First-principles data

Formula & Case & Theory & Remark & Vacancy formation energy (relative to O2 at 0 K, uncorrected) [eV] \\
\hline
slab of Pca2_1 Hf$_{0.5}$Zr$_{0.5}$O$_{2}$(111) in contact on both sides with the (111) surface of short-circuited platinum electrodes & 6 cation planes thick, ordered alloy, fcc Pt strained to fit the film, abrupt single-domain model, polarization counted from cubic fluorite, polarized from bottom to top, with one O vacancy just above cation plane 1 from the bottom (by its place in the cubic fluorite), on a site that is threefold in the bulk, one per 45 Å², neutral cell & PBEsol with a finer k-mesh on r2SCAN+rVV10 geometries & not checked against measurements; an electrode reconstructed; the vacancy moved to another sort of site, and these values are for that one; includes a slide or shear of the stack & 2.35 \\